## cubic YZrIn4 (F-43m, no. 216)
RPA@r²SCAN results
E_form: -0.3 eV per atom

## triclinic BeAg2GeTe3Se (P1, no. 1)
PET-OMAD-S (machine-learned potential) results
volume per atom: 26 A^3/atom